Simulation summary

1. BiIrS$_3$ (R$\bar{3}$): rev-vdW-DF2 net magnetic moment 0.00 μB per atom
2. LiNiMoCl$_6$ (P222$_1$): r2SCAN+U+rVV10 density 3.17 g/cm³, energy above competing phases 79 meV/atom